NiB$_4$ [#166], (11$\bar{2}$0) slab, d$_{slab}$ = 10.1 Å by HSE12s (remark: doubtful: it includes the strain energy of another functional's geometry) -> E$_{surf}$ 2.7 J/m^2
ordered Mg$_{0.4}$Cd$_{0.6}$S [#119], (100) slab, d$_{slab}$ = 8.2 Å by DFT-PBEsol -> E$_{surf}$ 0.5 J/m^2
Fe3B [Pnma], (010) surface, 6.5 Å film by hybrid DFT (HSE06) -> net magnetization 2.0 μB per atom
Sc3RuPt2 [P4/mmm] by DFT (r2SCAN) -> cell volume per atom 17 Å³/atom
Pt$_3$CoCa$_2$Si$_4$ [#115] by PBEsol+DMFT -> largest long-lived d-shell local moment in the paramagnetic state 0.440 Bohr magnetons, maximum equal-time d-shell moment 1.423 Bohr magnetons
Rh2O3(II)-type diiron trioxide, (100) slab, d$_{slab}$ = 13.8 Å by hybrid DFT (HSE06) (remark: doubtful: it includes the strain energy of another functional's geometry) -> E$_{surf}$ 1.1 J/m^2; vs expt.: Fe2O3 (R-3c): mean surface energy 1.357 J/m²
Pd$_2$ScY [#123], (110) slab, d$_{slab}$ = 9.5 Å by r2SCAN+rVV10 (remark: doubtful) -> N(E) within ~0.2 eV of E$_F$ 0.631 states/eV per atom
iron tetraboride [#194] by BEEF-vdW -> net magnetization 0.1 μB per atom
Ti5Sb [Cmmm], (010) surface, 13.0 Å film by r2SCAN+SOC (remark: doubtful: it includes the strain energy of another functional's geometry) -> E$_{surf}$ 2.3 J/m^2
Mg2HgZnS4 [I-42m], (100) surface, 11.3 Å film by DFT-PBEsol -> E$_{surf}$ 1.0 J/m^2
Rh$_5$Ta$_4$, (100) surface slab, t$_{film}$ ≈ 8 Å, surface ∥ parent {110}_cubic, outermost Rh → Co by DFT-PBEsol (remark: doubtful) -> net magnetization 0.0 μB per atom
GaIn$_3$As$_2$Sb$_2$ [#25], Pb$_\text{In}$ (site 2 of 2), 1 in every 12 substituted by PET-OMat-S (machine-learned potential) -> ΔE$_{sub}$ 0.8 eV
GaInPSb [#8], (010) slab, d$_{slab}$ = 10.6 Å by DFT-PBEsol -> electron affinity (EA) 4.2 eV
AuAgMg$_4$Ba$_2$Si$_2$ [#38] by DFT (r2SCAN) -> ΔH$_f$ -0.4 eV/atom
CdCu$_2$GeTe$_4$ [#121], Pd$_\text{Cu}$, 1 in every 8 substituted by DFT (r2SCAN) -> unit-cell parameter a 6.169 Å, lattice parameter c 12.11 Å, ⟨d⟩ from the doped site to its 4 NNs 2.622 Å, volumetric strain based on volume per atom 0.469 %
Mg3Y3IrPt2 [P-62m], (10-10) surface, 12.6 Å film by SG4 -> work function 3.0 eV